At the r2SCAN level, PdPt6Ni5 in Immm shows an enthalpy of formation of -0.12 eV per atom. At the SOGGA level, TiCr6Ge6 in P6/mmm shows an enthalpy of formation of -0.25 eV per atom. At the LDA level, KBiNb2O6 in I-42m (remark: doubtful: it includes the strain energy of another functional's geometry) shows an enthalpy of formation of -2.43 eV per atom. At the PBEsol level, Fe3Co4Si in I4/mmm shows an enthalpy of formation of -0.21 eV per atom. At the PBEsol level, ScInPbBr6 in P312 shows an enthalpy of formation of -1.34 eV per atom. At the r2SCAN level, Ga3Te4 in C2/m (remark: doubtful: it includes the strain energy of another functional's geometry) shows an enthalpy of formation of -0.23 eV per atom. At the PBEsol level, HfSi3O8 in C2/m shows an enthalpy of formation of -2.90 eV per atom. At the r2SCAN+rVV10 level, Si6H18F2N2Pd in C2/m shows an enthalpy of formation of -0.25 eV per atom. At the OFR2 level, TaAu in Cmme shows an enthalpy of formation of -0.11 eV per atom. According to r2SCAN, ordered CsZnSb0.5P0.5 in P-6m2 has an enthalpy of formation of -0.46 eV per atom. At the SevenNet-l3i5 (machine-learned potential) level, NbMn8Co3 in P3m1 shows an enthalpy of formation of 0.03 eV per atom. At the r2SCAN level, ordered Sr1.5Ca1.5Zn in Pmma shows an enthalpy of formation of -0.09 eV per atom.